DFT results

gas-phase reaction InH2(NMe2) → InH2 + NMe2 / a collision-limit estimate on PBE0-D3(BJ) (remark: not checked against measurements) / log10 of an upper bound on the high-pressure rate constant in s⁻¹ (200 °C): -9.0 / log10 of an upper bound on the high-pressure rate constant in s⁻¹ (300 °C): -4.2 / log10 of an upper bound on the high-pressure rate constant in s⁻¹ (400 °C): -0.9
gas-phase reaction NHF2 → NF2 + H / a collision-limit estimate on r2SCAN-D4//PBE0-D3(BJ) (remark: not checked against measurements) / log10 of an upper bound on the high-pressure rate constant in s⁻¹ (200 °C): -14.8 / log10 of an upper bound on the high-pressure rate constant in s⁻¹ (300 °C): -9.3 / log10 of an upper bound on the high-pressure rate constant in s⁻¹ (400 °C): -5.5